crystal	space group	theory	result
Gd2BiO2	I4/mmm, #139	r2SCAN	relative change in cell parameter a (%) for a relative volume change of 1% 0.27; percentage change in lattice constant c for a volume change of 1% 0.46
Sr2TiSnO6	C2/m, #12	r2SCAN	relative change in cell parameter a (%) for a relative volume change of 1% 0.34; axial strain ε_b (%) at a volume strain of 1% 0.35; percentage change in lattice constant c for a volume change of 1% 0.29